Relaxed structures from a DFT study of these cases:
- interstitial S in TaN (P-6m2); S takes a site of N and pushes that atom out
- a neutral N vacancy in TaN (P-6m2)
- S trapped at a vacancy of N in TaN (P-6m2)
- a neutral Ta vacancy in TaN (P-6m2)
- S trapped at a vacancy of Ta in TaN (P-6m2)
- S migration by the interstitial mechanism in TaN (P-6m2); at rest S takes a site of N and pushes that atom out

They can include metastable forms, forms that only their symmetry keeps from distorting, and reference structures, such as a clean host or a free molecule. Many lattices were held, and may come from another functional. Learned potentials proposed many of the starting structures, and made any amorphous part.

A supercell (64 N, 1 S and 64 Ta atoms), relaxed in r2SCAN:
129
Lattice="0 0 -11.5559 5.8809 -10.1861 0 -5.8809 -10.1861 0" pbc="T T T"
Ta 2.833 -10.249 -11.553
S 0.055 -18.644 -10.063
N -1.496 -16.079 -10.089
N 1.493 -16.111 -10.113
N -2.94 -13.582 -10.103
N -0.003 -13.583 -10.105
N 2.936 -13.593 -10.108
N -4.379 -11.082 -10.09
N 1.438 -11.054 -10.086
N -1.472 -11.04 -10.105
N -2.912 -8.479 -10.112
N -0.011 -8.488 -10.108
N -1.467 -5.941 -10.112
N 1.451 -5.931 -10.108
N 0.001 -3.418 -10.108
N 4.414 -11.168 -10.008
N 2.827 -8.421 -10.008
Ta -0.002 -15.272 -8.663
Ta -1.47 -12.733 -8.662
Ta 1.462 -12.736 -8.66
Ta -2.935 -10.191 -8.663
Ta -0.007 -10.191 -8.66
Ta 2.934 -10.19 -8.663
Ta -1.46 -7.639 -8.665
Ta -2.935 -5.085 -8.665
Ta -0.005 -5.095 -8.663
Ta 2.928 -5.077 -8.658
Ta 1.478 -2.565 -8.658
Ta -4.324 -7.59 -8.595
Ta 1.435 -7.63 -8.647
Ta 4.323 -7.598 -8.613
Ta -1.479 -2.581 -8.647
Ta -0.008 -0.096 -8.613
N -0.003 -18.677 -7.188
N -1.477 -16.113 -7.208
N 1.47 -16.105 -7.205
N -2.94 -13.582 -7.217
N -0.003 -13.583 -7.224
N 2.932 -13.586 -7.212
N -4.399 -11.05 -7.208
N 4.397 -11.051 -7.203
N -1.472 -11.038 -7.223
N 1.468 -11.037 -7.221
N -2.92 -8.501 -7.205
N -0.008 -8.495 -7.212
N 2.921 -8.494 -7.203
N -1.47 -5.942 -7.216
N 1.464 -5.935 -7.21
N 0.003 -3.405 -7.21
Ta -0.002 -15.273 -5.776
Ta 2.94 -15.277 -5.777
Ta -1.47 -12.733 -5.779
Ta 1.468 -12.732 -5.778
Ta -2.936 -10.191 -5.776
Ta -0.001 -10.188 -5.778
Ta 2.936 -10.189 -5.77
Ta -4.41 -7.64 -5.771
Ta -1.468 -7.641 -5.777
Ta 1.464 -7.639 -5.773
Ta 4.41 -7.64 -5.766
Ta -0.001 -5.093 -5.777
Ta 2.938 -5.09 -5.775
Ta -1.472 -2.552 -5.773
Ta 1.471 -2.55 -5.775
Ta 0 0 -5.766
N 0.003 -18.674 -4.342
N -1.471 -16.122 -4.338
N 1.47 -16.114 -4.346
N -2.938 -13.581 -4.338
N -0.001 -13.579 -4.338
N 2.933 -13.584 -4.341
N -4.404 -11.04 -4.338
N -1.468 -11.039 -4.338
N 1.469 -11.037 -4.334
N 4.408 -11.039 -4.336
N -2.928 -8.497 -4.347
N -0.005 -8.495 -4.342
N 2.936 -8.49 -4.336
N -1.47 -5.942 -4.339
N 1.469 -5.936 -4.341
N 0.005 -3.401 -4.341
Ta -1.465 -17.821 -2.899
Ta -2.944 -15.271 -2.9
Ta 0.001 -15.268 -2.901
Ta -4.404 -12.74 -2.9
Ta -1.468 -12.732 -2.895
Ta 1.467 -12.733 -2.895
Ta -5.873 -10.185 -2.899
Ta -2.929 -10.192 -2.902
Ta -0.002 -10.189 -2.895
Ta 2.941 -10.186 -2.887
Ta -4.388 -7.628 -2.929
Ta -1.465 -7.639 -2.897
Ta 1.453 -7.63 -2.907
Ta -2.937 -5.09 -2.897
Ta -0.002 -5.094 -2.893
Ta -1.47 -2.566 -2.907
N 0.117 -18.611 -1.58
N -1.473 -16.076 -1.483
N 1.482 -16.104 -1.464
N -2.938 -13.581 -1.455
N 4.417 -11.154 -1.543
N -4.364 -11.066 -1.483
N 1.441 -11.053 -1.463
N -2.913 -8.493 -1.465
N 2.839 -8.426 -1.543
N -1.468 -5.942 -1.451
N 1.457 -5.933 -1.451
N 0.003 -3.412 -1.451
N -0.001 -13.579 -1.449
N 2.938 -13.59 -1.449
N -1.468 -11.04 -1.449
N -0.008 -8.488 -1.45
Ta -4.344 -7.603 -0.08
Ta -1.557 -17.653 -0.043
Ta 0.009 -15.257 -0.002
Ta -1.468 -12.732 -0.001
Ta 1.459 -12.749 0
Ta -5.771 -10.346 -0.044
Ta -2.914 -10.19 -0.003
Ta -0.021 -10.188 0
N 4.436 -9.323 -0.015
Ta -1.46 -7.636 -0.004
Ta 1.449 -7.636 -0.001
Ta -2.933 -5.086 -0.004
Ta -0.008 -5.098 -0.002
Ta 2.913 -5.059 -0.002
Ta -1.476 -2.566 -0.001
Ta 1.487 -2.587 -0.002

A supercell (64 N, 1 S and 64 Ta atoms), relaxed in r2SCAN:
129
Lattice="0 0 -11.5559 5.8809 -10.1861 0 -5.8809 -10.1861 0" pbc="T T T"
N -1.474 -16.124 -10.765
S -0.029 -18.647 -10.112
N 1.49 -16.11 -10.112
N -2.94 -13.601 -10.112
N 0.002 -13.602 -10.112
N 2.946 -13.58 -10.112
N -4.411 -11.053 -10.112
N 4.41 -11.064 -10.112
N -1.473 -11.031 -10.112
N 1.468 -11.033 -10.112
N -2.914 -8.48 -10.112
N -0.004 -8.492 -10.112
N 2.932 -8.473 -10.112
N -1.46 -5.945 -10.112
N 1.477 -5.932 -10.112
N -0.003 -3.402 -10.112
N -1.473 -16.124 -9.458
Ta -1.471 -12.732 -8.663
Ta 1.472 -12.724 -8.668
Ta -2.938 -10.188 -8.667
Ta -0.003 -10.187 -8.667
Ta 2.93 -10.197 -8.667
Ta -1.455 -7.639 -8.665
Ta 1.456 -7.638 -8.66
Ta -2.919 -5.081 -8.666
Ta -0.008 -5.094 -8.666
Ta -1.474 -2.559 -8.664
Ta 1.471 -2.551 -8.667
Ta 0.056 -15.245 -8.557
Ta -4.328 -7.598 -8.611
Ta 2.881 -5.058 -8.557
Ta 0.002 -0.081 -8.614
Ta 4.337 -7.665 -8.492
N 0.01 -18.691 -7.166
N 1.499 -16.116 -7.181
N -2.949 -13.562 -7.192
N 0.008 -13.561 -7.196
N 2.944 -13.579 -7.217
N 4.398 -11.05 -7.207
N -4.401 -11.045 -7.207
N -1.472 -11.034 -7.226
N 1.468 -11.037 -7.222
N -2.921 -8.496 -7.209
N -0.004 -8.492 -7.22
N 2.897 -8.517 -7.172
N -1.466 -5.941 -7.214
N 1.443 -5.945 -7.189
N -0.003 -3.397 -7.216
N -1.474 -16.12 -7.101
Ta -1.471 -12.724 -5.774
Ta 1.473 -12.728 -5.775
Ta -2.936 -10.188 -5.775
Ta -0.004 -10.187 -5.778
Ta 2.931 -10.196 -5.77
Ta -4.404 -7.643 -5.763
Ta -1.468 -7.641 -5.775
Ta 1.456 -7.644 -5.769
Ta -2.932 -5.09 -5.771
Ta -0.006 -5.092 -5.774
Ta -1.471 -2.549 -5.775
Ta 1.467 -2.544 -5.772
Ta 0.002 -0.005 -5.764
Ta 0.007 -15.271 -5.747
Ta 4.409 -7.649 -5.735
Ta 2.932 -5.088 -5.747
N 0.012 -18.686 -4.334
N -1.47 -16.123 -4.334
N 1.484 -16.128 -4.334
N -2.943 -13.568 -4.334
N 0.003 -13.567 -4.334
N 2.942 -13.58 -4.334
N -4.405 -11.037 -4.334
N -1.47 -11.034 -4.334
N 1.464 -11.036 -4.334
N 4.407 -11.042 -4.334
N -2.934 -8.493 -4.334
N -0.006 -8.494 -4.334
N 2.922 -8.503 -4.334
N -1.469 -5.944 -4.334
N 1.455 -5.945 -4.334
N -0.003 -3.395 -4.334
Ta 0.007 -15.271 -2.921
Ta -1.471 -12.724 -2.894
Ta 1.473 -12.728 -2.893
Ta -2.936 -10.188 -2.893
Ta -0.004 -10.187 -2.889
Ta 2.931 -10.196 -2.898
Ta -4.404 -7.643 -2.905
Ta -1.468 -7.641 -2.893
Ta 1.456 -7.644 -2.898
Ta 4.409 -7.648 -2.933
Ta -2.932 -5.09 -2.896
Ta -0.006 -5.092 -2.894
Ta 2.932 -5.088 -2.921
Ta -1.471 -2.549 -2.893
Ta 1.467 -2.545 -2.896
Ta 0.002 -0.005 -2.904
N -1.474 -16.12 -1.567
N 0.01 -18.691 -1.502
N 1.499 -16.116 -1.486
N -2.949 -13.562 -1.476
N 0.008 -13.561 -1.472
N 2.944 -13.579 -1.451
N 4.398 -11.05 -1.461
N -4.4 -11.045 -1.461
N -2.921 -8.496 -1.459
N 2.897 -8.517 -1.496
N -1.466 -5.941 -1.454
N 1.443 -5.945 -1.479
N -0.003 -3.397 -1.452
N -1.472 -11.034 -1.442
N 1.468 -11.037 -1.446
N -0.004 -8.492 -1.448
Ta 4.338 -7.665 -0.176
Ta 0.056 -15.245 -0.11
Ta -4.328 -7.598 -0.057
Ta 2.881 -5.057 -0.111
Ta 0.002 -0.081 -0.054
Ta -1.471 -12.732 -0.005
Ta 1.472 -12.725 0
Ta -2.938 -10.187 -0.001
Ta -0.003 -10.187 -0.001
Ta 2.931 -10.197 -0.001
Ta -1.455 -7.639 -0.003
Ta 1.456 -7.638 -0.007
Ta -2.919 -5.081 -0.002
Ta -0.008 -5.094 -0.002
Ta -1.474 -2.559 -0.003
Ta 1.471 -2.551 -0.001

A supercell (64 N, 1 S and 64 Ta atoms), relaxed in r2SCAN:
129
Lattice="0 0 -11.5559 5.8809 -10.1861 0 -5.8809 -10.1861 0" pbc="T T T"
Ta -0.011 -10.184 -11.551
Ta -2.944 -5.103 -11.551
Ta 1.393 -17.811 -11.528
Ta -2.965 -10.257 -11.527
Ta -1.442 -7.624 -11.546
N -0.383 -18.653 -10.326
N -4.587 -11.377 -10.318
N -1.485 -16.118 -10.122
N 1.485 -16.119 -10.111
N -2.939 -13.599 -10.122
N -0.007 -13.585 -10.114
N 2.927 -13.588 -10.117
N 4.338 -11.077 -10.146
N -1.455 -11.027 -10.111
N 1.458 -11.044 -10.117
N 0.06 -8.471 -10.099
N 2.893 -8.485 -10.132
N -1.425 -5.899 -10.099
N 1.482 -5.935 -10.115
N -0.02 -3.44 -10.131
N -2.576 -8.278 -9.959
S -4.379 -9.318 -9.772
Ta -1.458 -17.823 -8.69
Ta -2.926 -15.271 -8.672
Ta 0.002 -15.268 -8.663
Ta 4.392 -12.752 -8.667
Ta -4.403 -12.726 -8.688
Ta -1.46 -12.736 -8.662
Ta 1.466 -12.735 -8.662
Ta 5.706 -10.291 -8.712
Ta 2.915 -10.192 -8.667
Ta 1.514 -7.625 -8.663
Ta 0.035 -5.063 -8.663
Ta 0.06 -10.185 -8.648
Ta -2.691 -10.125 -8.608
Ta -1.323 -7.555 -8.609
Ta -4.232 -7.453 -8.608
Ta -2.909 -5.042 -8.648
N 0.004 -18.668 -7.237
N -1.458 -16.125 -7.226
N 1.478 -16.055 -7.151
N -2.931 -13.574 -7.226
N 0.005 -13.579 -7.215
N 2.941 -13.573 -7.206
N -1.402 -11.065 -7.152
N 4.357 -11.066 -7.173
N -4.402 -11.037 -7.236
N 1.478 -11.039 -7.206
N 0.052 -8.484 -7.183
N 2.958 -8.486 -7.223
N -2.856 -8.44 -7.174
N -1.44 -5.9 -7.183
N 1.494 -5.929 -7.215
N 0.011 -3.383 -7.223
Ta -1.455 -17.826 -5.792
Ta -2.93 -15.273 -5.783
Ta 0.005 -15.272 -5.766
Ta -4.403 -12.719 -5.791
Ta -1.462 -12.731 -5.766
Ta 1.472 -12.731 -5.767
Ta 4.411 -12.729 -5.77
Ta -5.874 -10.182 -5.803
Ta -2.929 -10.181 -5.767
Ta 0.017 -10.184 -5.754
Ta 2.943 -10.187 -5.77
Ta -4.401 -7.632 -5.767
Ta 1.49 -7.633 -5.772
Ta -2.93 -5.079 -5.754
Ta 0.016 -5.079 -5.772
Ta -1.446 -7.626 -5.742
N 0.005 -18.678 -4.343
N -1.468 -16.128 -4.341
N 1.471 -16.13 -4.32
N -2.94 -13.58 -4.341
N 0 -13.582 -4.326
N 2.937 -13.582 -4.324
N -4.411 -11.029 -4.343
N -1.472 -11.033 -4.32
N 1.468 -11.038 -4.324
N 4.41 -11.035 -4.338
N -2.941 -8.489 -4.317
N 0.005 -8.487 -4.32
N 2.943 -8.489 -4.34
N -1.467 -5.938 -4.319
N 1.475 -5.939 -4.336
N 0.001 -3.394 -4.339
Ta 1.463 -17.832 -2.876
Ta -0.004 -15.281 -2.889
Ta 2.935 -15.286 -2.88
Ta -1.474 -12.735 -2.889
Ta 1.463 -12.737 -2.887
Ta 4.401 -12.74 -2.899
Ta -2.95 -10.188 -2.876
Ta -0.009 -10.187 -2.88
Ta 2.929 -10.19 -2.899
Ta 5.873 -10.19 -2.905
Ta -1.48 -7.645 -2.872
Ta 1.463 -7.641 -2.896
Ta 4.404 -7.642 -2.915
Ta -0.005 -5.098 -2.895
Ta 2.939 -5.094 -2.903
Ta 1.464 -2.55 -2.914
N -0.028 -18.677 -1.459
N -1.478 -16.115 -1.477
N -2.933 -13.595 -1.476
N -4.427 -11.058 -1.458
N 4.373 -11.057 -1.466
N 2.908 -8.502 -1.477
N 1.463 -5.946 -1.462
N -0.027 -3.417 -1.476
N 1.458 -16.135 -1.442
N -0.008 -13.586 -1.444
N 2.923 -13.593 -1.448
N -1.482 -11.043 -1.442
N 1.452 -11.045 -1.448
N -2.96 -8.5 -1.392
N -0.009 -8.494 -1.449
N -1.479 -5.948 -1.448
Ta 4.302 -7.612 -0.066
Ta 1.439 -2.652 -0.065
Ta -0.01 -15.276 -0.004
Ta 4.371 -12.763 -0.017
Ta -1.474 -12.742 -0.004
Ta 1.452 -12.743 -0.002
Ta 2.893 -10.205 -0.017
Ta 5.786 -10.239 -0.038
Ta 1.45 -7.638 -0.007
Ta -0.009 -5.11 -0.007
Ta 2.932 -5.097 -0.012

A supercell (64 N, 1 S and 64 Ta atoms), relaxed in r2SCAN:
129
Lattice="0 0 -11.5559 5.8809 -10.1861 0 -5.8809 -10.1861 0" pbc="T T T"
Ta -2.92 -10.198 -11.549
N -0.473 -18.427 -10.45
N -1.507 -16.085 -10.128
N 1.499 -16.113 -10.109
N -2.925 -13.6 -10.113
N 0.005 -13.581 -10.114
N 2.94 -13.582 -10.119
N -4.319 -11.21 -10.097
N 4.411 -11.067 -10.108
N -1.452 -11.046 -10.104
N 1.471 -11.041 -10.114
N -2.744 -8.48 -10.098
N 0.022 -8.493 -10.114
N 2.879 -8.48 -10.127
N -1.447 -5.934 -10.117
N 1.465 -5.94 -10.12
N 0.005 -3.42 -10.117
S -5.108 -8.932 -9.794
Ta -2.928 -15.29 -8.674
Ta 0.002 -15.276 -8.677
Ta -1.454 -12.742 -8.665
Ta 1.47 -12.732 -8.667
Ta -2.9 -10.209 -8.662
Ta 0.016 -10.195 -8.665
Ta 2.939 -10.188 -8.678
Ta -1.399 -7.633 -8.661
Ta 1.485 -7.645 -8.674
Ta 4.403 -7.637 -8.695
Ta -2.907 -5.055 -8.661
Ta 0.016 -5.102 -8.666
Ta -1.486 -2.594 -8.661
Ta 1.501 -2.612 -8.661
Ta -4.194 -7.48 -8.511
Ta -0.029 -0.267 -8.512
N -1.456 -16.135 -7.232
N 1.473 -16.06 -7.157
N -2.924 -13.596 -7.216
N 0.002 -13.58 -7.224
N 2.941 -13.582 -7.207
N -4.377 -11.081 -7.179
N 4.353 -11.072 -7.158
N -1.461 -11.04 -7.221
N 1.47 -11.039 -7.224
N -2.885 -8.496 -7.178
N 0.02 -8.495 -7.216
N 2.952 -8.497 -7.232
N -1.448 -5.936 -7.206
N 1.483 -5.95 -7.223
N 0.006 -3.418 -7.206
N 0.009 -18.68 -7.141
Ta -1.459 -17.832 -5.793
Ta -2.934 -15.284 -5.786
Ta 0.001 -15.269 -5.775
Ta -4.402 -12.746 -5.765
Ta -1.466 -12.735 -5.776
Ta 1.469 -12.731 -5.775
Ta -2.926 -10.194 -5.758
Ta 0.004 -10.188 -5.776
Ta 2.933 -10.191 -5.775
Ta -1.454 -7.64 -5.765
Ta 1.478 -7.642 -5.786
Ta -2.932 -5.085 -5.762
Ta 0.009 -5.097 -5.775
Ta -1.473 -2.558 -5.763
Ta -4.406 -7.64 -5.741
Ta 0.003 -0.004 -5.742
N -1.471 -16.119 -4.351
N 2.932 -8.492 -4.352
N 0 -18.675 -4.332
N 1.472 -16.118 -4.324
N -2.937 -13.58 -4.336
N -0.001 -13.577 -4.334
N 2.939 -13.58 -4.326
N -4.402 -11.039 -4.32
N -1.47 -11.035 -4.328
N 1.466 -11.037 -4.335
N 4.403 -11.041 -4.324
N -2.933 -8.494 -4.32
N 0 -8.492 -4.336
N -1.467 -5.942 -4.33
N 1.47 -5.942 -4.342
N 0.002 -3.399 -4.33
Ta 1.466 -17.821 -2.892
Ta -0.004 -15.267 -2.901
Ta 2.94 -15.275 -2.888
Ta -1.473 -12.727 -2.891
Ta 1.467 -12.73 -2.89
Ta 4.407 -12.733 -2.888
Ta -2.945 -10.183 -2.876
Ta -0.006 -10.186 -2.891
Ta 2.929 -10.188 -2.901
Ta 5.875 -10.184 -2.892
Ta -1.474 -7.638 -2.889
Ta 1.456 -7.638 -2.91
Ta 4.397 -7.631 -2.943
Ta -0.004 -5.09 -2.893
Ta 2.932 -5.081 -2.91
Ta 1.468 -2.543 -2.889
N -0.025 -18.66 -1.492
N -1.489 -16.08 -1.507
N 1.466 -16.11 -1.462
N -2.944 -13.573 -1.458
N 4.392 -11.041 -1.462
N -0.01 -8.49 -1.459
N 2.889 -8.497 -1.507
N -1.473 -5.938 -1.452
N 1.455 -5.933 -1.465
N -0.005 -3.396 -1.451
N -0.003 -13.573 -1.449
N 2.937 -13.58 -1.447
N -4.42 -11.041 -1.433
N -1.472 -11.034 -1.435
N 1.46 -11.037 -1.449
N -2.94 -8.477 -1.432
Ta 4.252 -7.547 -0.174
Ta 1.469 -17.776 -0.041
Ta -0.005 -15.257 -0.012
Ta 2.943 -15.273 -0.002
Ta -1.465 -12.73 -0.002
Ta 1.469 -12.732 -0.005
Ta 0.001 -10.191 -0.002
Ta 2.917 -10.192 -0.012
Ta 5.834 -10.208 -0.04
Ta -1.447 -7.632 -0.006
Ta 1.434 -7.633 -0.017
Ta -0.003 -5.091 -0.007
Ta 2.918 -5.065 -0.016
Ta -1.474 -2.551 -0.002
Ta 1.476 -2.569 -0.005

A supercell (63 N, 1 S and 64 Ta atoms), relaxed in r2SCAN:
128
Lattice="0 0 -11.5559 5.8809 -10.1861 0 -5.8809 -10.1861 0" pbc="T T T"
Ta -1.456 -12.731 -11.554
Ta 1.455 -12.731 -11.554
Ta -2.932 -10.175 -11.554
Ta 0 -10.187 -11.554
Ta 2.931 -10.175 -11.554
Ta -1.476 -7.654 -11.554
Ta 1.475 -7.654 -11.554
Ta -4.337 -12.69 -11.5
Ta 4.336 -12.69 -11.5
Ta 0 -5.179 -11.5
N 0 -18.676 -10.115
N -1.471 -16.129 -10.114
N 1.47 -16.129 -10.115
N -2.925 -13.587 -10.098
N 0 -13.583 -10.109
N 2.924 -13.587 -10.098
N -4.407 -11.02 -10.098
N -1.467 -11.034 -10.107
N 1.466 -11.034 -10.107
N 4.406 -11.02 -10.098
N -2.941 -8.489 -10.109
N 0 -8.494 -10.107
N 2.941 -8.489 -10.109
N -1.483 -5.955 -10.098
N 1.482 -5.955 -10.098
N -0.001 -3.397 -10.081
Ta 0 -20.367 -8.663
Ta -2.936 -15.282 -8.663
Ta 0 -15.28 -8.667
Ta 2.936 -15.282 -8.663
Ta -1.467 -12.732 -8.664
Ta 1.467 -12.732 -8.663
Ta -2.939 -10.184 -8.664
Ta 0 -10.186 -8.665
Ta 2.938 -10.184 -8.664
Ta -4.412 -7.639 -8.667
Ta -1.472 -7.643 -8.663
Ta 1.471 -7.643 -8.664
Ta 4.411 -7.639 -8.667
Ta 0 -5.093 -8.655
Ta -1.47 -2.547 -8.655
Ta 1.47 -2.547 -8.655
N 0 -18.674 -7.223
N -1.469 -16.13 -7.223
N 1.468 -16.13 -7.223
N -2.937 -13.585 -7.223
N 0 -13.584 -7.223
N 2.936 -13.585 -7.223
N -4.411 -11.031 -7.223
N -1.47 -11.036 -7.223
N 1.469 -11.035 -7.223
N 4.41 -11.031 -7.223
N -2.942 -8.489 -7.223
N 0 -8.49 -7.223
N 2.942 -8.489 -7.223
N -1.475 -5.945 -7.223
N 1.474 -5.945 -7.223
N 0 -3.396 -7.223
Ta 0 -20.367 -5.782
Ta -2.936 -15.282 -5.782
Ta 0 -15.28 -5.778
Ta 2.936 -15.282 -5.782
Ta -1.467 -12.732 -5.782
Ta 1.467 -12.732 -5.782
Ta -2.939 -10.184 -5.782
Ta 0 -10.186 -5.78
Ta 2.938 -10.184 -5.782
Ta -4.412 -7.639 -5.778
Ta -1.472 -7.643 -5.782
Ta 1.471 -7.643 -5.782
Ta 4.411 -7.639 -5.778
Ta 0 -5.093 -5.79
Ta -1.47 -2.547 -5.79
Ta 1.47 -2.547 -5.79
N 0 -3.396 -4.364
N 0 -18.676 -4.331
N -1.471 -16.129 -4.331
N 1.47 -16.129 -4.331
N -2.925 -13.587 -4.347
N 0 -13.583 -4.337
N 2.924 -13.587 -4.347
N -4.407 -11.02 -4.347
N -1.467 -11.034 -4.338
N 1.466 -11.034 -4.338
N 4.406 -11.02 -4.347
N -2.941 -8.489 -4.337
N 0 -8.494 -4.338
N 2.941 -8.489 -4.337
N -1.482 -5.955 -4.347
N 1.482 -5.955 -4.347
Ta 0 -20.369 -2.889
Ta -1.469 -17.825 -2.889
Ta 1.469 -17.825 -2.889
Ta -2.938 -15.281 -2.889
Ta 0 -15.281 -2.889
Ta 2.937 -15.281 -2.889
Ta -4.337 -12.69 -2.945
Ta -1.456 -12.731 -2.891
Ta 1.455 -12.731 -2.891
Ta 4.336 -12.69 -2.945
Ta -2.932 -10.175 -2.891
Ta 0 -10.187 -2.891
Ta 2.931 -10.175 -2.891
Ta -1.476 -7.654 -2.891
Ta 1.475 -7.654 -2.891
Ta 0 -5.18 -2.945
N 0 -18.678 -1.445
N -1.473 -16.128 -1.445
N 1.472 -16.128 -1.445
N -2.918 -13.569 -1.444
N 0 -13.582 -1.445
N 2.918 -13.568 -1.445
N -4.387 -11.024 -1.445
N -1.462 -11.031 -1.445
N 1.461 -11.031 -1.445
N 4.386 -11.024 -1.445
N -2.941 -8.49 -1.445
N 0 -8.5 -1.445
N 2.94 -8.49 -1.445
N -1.469 -5.97 -1.445
N 1.469 -5.97 -1.445
S 0 -3.396 -1.445
Ta 0 -20.369 0
Ta -1.469 -17.825 0
Ta 1.469 -17.825 0
Ta -2.938 -15.281 0
Ta 0 -15.281 0
Ta 2.937 -15.281 0

A supercell (64 N, 1 S and 63 Ta atoms), relaxed in r2SCAN:
128
Lattice="0 0 -11.5559 5.8809 -10.1861 0 -5.8809 -10.1861 0" pbc="T T T"
Ta -1.435 -17.837 -11.551
Ta 1.432 -17.837 -11.551
Ta -4.404 -12.696 -11.551
Ta 4.401 -12.696 -11.551
Ta -2.97 -10.212 -11.551
Ta 2.967 -10.212 -11.551
Ta -1.483 -7.647 -11.554
Ta 1.48 -7.647 -11.554
Ta -0.001 -5.081 -11.554
N -1.474 -16.129 -10.122
N 1.472 -16.129 -10.121
N -2.943 -13.583 -10.122
N -0.001 -13.582 -10.117
N 2.941 -13.583 -10.122
N -1.47 -11.034 -10.12
N 1.468 -11.033 -10.12
N -2.959 -8.499 -10.124
N -0.001 -8.49 -10.117
N 2.956 -8.499 -10.124
N -1.472 -5.942 -10.117
N 1.469 -5.942 -10.117
N -0.001 -3.377 -10.124
N -0.002 -18.557 -9.995
N -4.307 -11.097 -9.991
N 4.304 -11.096 -9.99
Ta -1.465 -17.812 -8.657
Ta 1.462 -17.812 -8.657
Ta -0.001 -15.272 -8.665
Ta -4.397 -12.734 -8.656
Ta -1.466 -12.736 -8.665
Ta 1.463 -12.736 -8.665
Ta 4.394 -12.734 -8.656
Ta -2.933 -10.199 -8.656
Ta -0.001 -10.185 -8.667
Ta 2.93 -10.199 -8.656
Ta 5.88 -10.186 -8.723
Ta -1.471 -7.639 -8.668
Ta 1.468 -7.639 -8.668
Ta -2.941 -5.094 -8.668
Ta -0.001 -5.093 -8.668
Ta 2.938 -5.094 -8.668
N -0.001 -18.675 -7.221
N -1.472 -16.123 -7.216
N 1.469 -16.123 -7.216
N -2.938 -13.585 -7.216
N -0.001 -13.582 -7.22
N 2.935 -13.585 -7.216
N -4.413 -11.035 -7.221
N -1.467 -11.037 -7.216
N 1.465 -11.037 -7.216
N 4.41 -11.035 -7.221
N -2.939 -8.487 -7.216
N -0.001 -8.488 -7.223
N 2.936 -8.487 -7.215
N -1.47 -5.943 -7.223
N 1.468 -5.943 -7.223
N -0.001 -3.399 -7.215
Ta -0.001 -15.278 -5.777
Ta 2.938 -15.279 -5.778
Ta -1.471 -12.732 -5.777
Ta 1.468 -12.733 -5.777
Ta -2.942 -10.184 -5.778
Ta -0.001 -10.187 -5.778
Ta 2.94 -10.184 -5.778
Ta 5.88 -10.186 -5.782
Ta -4.41 -7.64 -5.778
Ta -1.471 -7.639 -5.778
Ta 1.469 -7.639 -5.778
Ta 4.408 -7.64 -5.778
Ta -0.001 -5.093 -5.778
Ta 2.94 -5.092 -5.778
Ta -1.47 -2.547 -5.778
Ta 1.467 -2.547 -5.778
N -0.001 -18.682 -4.322
N -1.473 -16.124 -4.335
N 1.471 -16.124 -4.335
N -2.939 -13.586 -4.336
N -0.001 -13.582 -4.332
N 2.936 -13.586 -4.336
N -4.419 -11.031 -4.322
N -1.467 -11.035 -4.336
N 1.464 -11.035 -4.336
N 4.416 -11.031 -4.322
N -2.938 -8.486 -4.337
N -0.001 -8.487 -4.331
N 2.935 -8.486 -4.337
N -1.47 -5.943 -4.331
N 1.467 -5.943 -4.331
N -0.001 -3.401 -4.337
Ta -1.475 -17.803 -2.901
Ta 1.472 -17.803 -2.901
Ta -0.001 -15.269 -2.888
Ta -4.395 -12.748 -2.902
Ta -1.463 -12.737 -2.889
Ta 1.461 -12.737 -2.889
Ta 4.392 -12.748 -2.902
Ta -2.92 -10.194 -2.902
Ta -0.001 -10.183 -2.886
Ta 2.917 -10.193 -2.902
Ta -1.469 -7.638 -2.886
Ta 1.466 -7.638 -2.887
Ta -2.939 -5.094 -2.886
Ta -0.001 -5.097 -2.887
Ta 2.937 -5.094 -2.886
Ta 5.88 -10.186 -2.809
N -0.002 -18.48 -1.571
N -4.237 -11.137 -1.576
N 4.233 -11.137 -1.577
N -1.478 -16.123 -1.434
N 1.475 -16.123 -1.434
N -2.94 -13.589 -1.434
N -0.001 -13.582 -1.44
N 2.938 -13.589 -1.434
N -1.463 -11.033 -1.434
N 1.461 -11.033 -1.434
N -2.955 -8.497 -1.434
N -0.001 -8.488 -1.437
N 2.952 -8.497 -1.434
N -1.47 -5.943 -1.437
N 1.468 -5.943 -1.437
N -0.002 -3.382 -1.434
S -0.007 -0.035 -0.268
Ta -0.001 -15.278 0.001
Ta -1.471 -12.732 0.001
Ta 1.469 -12.732 0.001
Ta -0.001 -10.185 0.001
Ta -2.94 -5.094 0.001
Ta 2.937 -5.094 0.001
